First-principles data

At the PBEsol level, GaNiZr4 (P4/mcc) shows a D(E) averaged from about 0.4 eV below to about 0.4 eV above EF of 1.226 states/eV per atom, a second-order elastic constant C11 of 171.7 GPa, a second-order elastic constant C12 of 107.7 GPa, a second-order elastic constant C13 of 93.47 GPa, a second-order elastic constant C33 of 154.5 GPa and a second-order elastic constant C44 of 22.59 GPa.